Calculated properties

compound; space group; functional; density of states within about 0.4 eV of the Fermi energy [states/eV per atom]
Ta4Nb3VC8; No. 10; DFT-r2SCAN; 0.359